Within r2SCAN with half a core hole, an O atom (neighbours Ga at 1.84 Å (which has 5 O), Zn at 1.97 Å (4 O), In at 2.10 Å (4 O)) in InGaZnO4 in the amorphous state (melt-quench model no. 6, without defects, 1 eV smearing, energy calibration from the experimental ZnO peak position) (remark: such values missed their lab check; a learned potential made the glass) is found to have an onset of the O K-edge absorption (where the cross-section reaches 0.25 Mb) of 530.93 eV, a centroid of the O K-edge absorption (over 528 to 548 eV) of 539.06 eV, a peak energy of the O K-edge absorption (1st of 4 peaks) of 534.4 eV, a peak energy of the O K-edge absorption (2nd of 4 peaks) of 538.7 eV, a peak energy of the O K-edge absorption (3rd of 4 peaks) of 541.1 eV and a peak energy of the O K-edge absorption (4th of 4 peaks) of 545.4 eV.